optB88-vdW//r²SCAN+rVV10 gives the reaction O-H* + MoF6 → O-MoF5* + HF at a full inhibitor layer of acetic acid (bound by AcOH + OH* → C2H3O2* + H2O; 5.4 per nm²) on a-Al2O3 slab with 7.2 surface OH per nm² (1.11 nm² cell) (remark: not checked against measurements; one patch of a glass that a learned potential made; the reference layer relaxed to a lower form; the slab has a lower form) an overall reaction energy, separated reactants to separated products of 2.14 eV. PBE0-D3(BJ)//ωB97X-D3(BJ) predicts that the reactant complex of the gas-phase abstraction Rh(Me-amd)(CO)2 + H → Rh(CH3NC(CH3)NCH2)(CO)2 + H2 (doublet; Me-amd: N,N'-dimethylacetamidinate) (remark: not checked against measurements) has a ΔH_298 with respect to the isolated reactants of -107.3 kJ/mol. r²SCAN+rVV10 gives dicarbonyl(cyclopentadienyl)(ethyl)ruthenium adsorbed on bare C54-TiSi2(001) (1.57 nm² cell) (remark: not checked against measurements; includes a rearrangement of the surface; the adsorbed molecule has a nearly broken bond; the slab has a lower form) an adsorption energy of the intact molecule, negative when bound of -2.82 eV. LAK + defect scattering theory predicts that interstitial N in tetragonal Al3Ti (I4/mmm) (D022 structure) (remark: not checked against measurements) has an orientationally averaged specific residual resistivity (dilute limit) of 8.66 μΩ cm per at.%. DFT-r2SCAN predicts that vacant O site in amorphous Ga–Zn oxide (Ga:Zn = 2:1) (mean over sites) (remark: a learned potential made the glass; not checked against measurements) has a lowest single-hop vacancy migration barrier, charge +2 of 0.77 eV. PBEsol on r²SCAN+rVV10 geometries predicts that a ferroelectric Pca2_1 Hf0.5Zr0.5O2(001) film sandwiched between Mo(110) electrodes under short-circuit conditions (8 cation planes thick, ordered alloy, bcc Mo strained to fit the film, abrupt single-domain model, polarization counted from cubic fluorite, with 1/2 O removed and 1/2 F added for each outermost cation at its top interface) (remark: not checked against measurements) has an up-minus-down polarization difference in n-type SBH, averaged over both electrodes of 0.08 eV and an energy asymmetry between the polar states, E(Pup) − E(P_down) of -0.14 J/m2. harmonic transition-state theory on optB88-vdW//rev-vdW-DF2 gives dissociation of adsorbed SiF3CH3 into SiF2CH3* and F* on Si-terminated t-MoSi2(112) (tetragonal) (remark: the same calculation in rev-vdW-DF2 missed its lab check on barriers) a 200 °C forward rate constant, log10(k/s⁻¹) of 1.1, a 300 °C forward rate constant, log10(k/s⁻¹) of 3.0, a 400 °C forward rate constant, log10(k/s⁻¹) of 4.4, a log10 of the reverse rate constant in s⁻¹ at 300 °C, per site at unit coverages of -3.1 and a log10 of the reactive sticking probability at 300 °C of -9.4. DD-PBE0 + transition-state theory with r²SCAN prefactors gives interstitial H in amorphous Ga2O3 (180-atom sample no. 7) (remark: a learned potential made the glass; the activation energy is too high, to judge by measurements) a log10 diffusion coefficient (cm²/s) of the defect with charge +1 at T = 100 °C of -18.5, a log10 diffusion coefficient (cm²/s) of the defect with charge +1 at T = 200 °C of -15.0, a log10 diffusion coefficient (cm²/s) of the defect with charge +1 at T = 300 °C of -12.6 and a log10 diffusion coefficient (cm²/s) of the defect with charge +1 at T = 400 °C of -11.0. PBEsol on r²SCAN+rVV10 geometries gives Be_Ga at the 180° (10-10) domain wall in wurtzite GaN (the zigzag inversion boundary IDB*, charge -1, one defect per 99 Å² of wall) (remark: not checked against measurements; uncorrected for its images' field, which can attract the wall) a binding energy between defect and domain wall, Eb > 0 for attraction of 0.131 eV and an absolute energy difference between the two domains of 0.000 eV. ωB97M-V//ωB97X-D3(BJ) predicts that removal of one neutral OH fragment from the free SbO2(OH)⁻ ion to leave SbO2⁻ (remark: not checked against measurements) has a dissociation energy (T = 0 K) of 2.28 eV. ωB97X-D3(BJ) gives the product complex of the gas-phase ligand exchange Rh(C2H4)2Cp + AlH3 → RhH(C2H4)2 + AlH2Cp (singlet) a ΔS with respect to the free reactants at 298 K and 1 bar of -141.2 J/(mol K), a Rh–Al distance for the extra bond between the two reactants of 2.44 Å, a Mayer bond index of the additional Rh–Al bond joining the two reactants of 0.48, a Rh–H distance for the extra bond between the two reactants of 1.69 Å, a Mayer bond index of the additional Rh–H bond joining the two reactants of 0.42 and a q_Hirshfeld (first reactant fragment) of 0.03 e. r²SCAN+rVV10//rev-vdW-DF2 predicts that the reaction P2* → 2 P* on Mo(110) (remark: not checked against measurements) has a surface reaction energy ΔE, each adsorbate in its own cell of -1.59 eV. scalar-relativistic CCSD(T) gives the H + Kr system (two neutral atoms in free space) (lowest electronic state found, relative to the separate atoms) (remark: not checked against measurements) an interaction energy ΔE_int at 0.6 Å of 57.88 eV, an interaction energy ΔE_int at 0.7 Å of 35.33 eV, an interaction energy ΔE_int at 0.8 Å of 22.00 eV, an interaction energy ΔE_int at 0.9 Å of 14.14 eV, an interaction energy ΔE_int at 1 Å of 9.522 eV and an interaction energy ΔE_int at 1.1 Å of 6.746 eV. B3LYP-D4/C-PCM with no outer waters gives the monocation [Co(OH)2(H2O)4]⁺ in water solution (octahedral, singlet) an O–H bond length of the H with the most positive partial charge of 0.973 Å, an E_ZPE of 339.6 kJ/mol and a CN_Co of 6. LDA on r²SCAN+rVV10 geometries gives the Al(111)/w-Al0.67Sc0.33N(0001)/Al(111) capacitor in short circuit (8 cation planes thick, ordered alloy with zigzag chains of the rarer cation, fcc Al strained to fit the film, abrupt single-domain model, with 2/3 N added for each outermost cation at its top interface, polarized away from the top interface) (remark: the same calculation in HSE06 missed its lab check; an electrode reconstructed) an n-type Schottky barrier with polarisation pointing away from the interface of 0.65 eV, an electron barrier height for polarization directed toward the interface of 0.72 eV, a hole Schottky barrier height with polarization pointing away from the interface of 2.10 eV and a hole barrier Φh at the interface with positive bound polarization charge of 2.03 eV. PBE0-D3(BJ)//ωB97X-D3(BJ) predicts that gaseous MnBr(CO)3 (name: bromotricarbonylmanganese) (remark: not checked against measurements) has an adiabatic IP of 7.15 eV, an EA_v of 1.91 eV, an adiabatic electron affinity Eea of 2.22 eV and a vertical detachment energy (VDE) of the anion of 2.50 eV.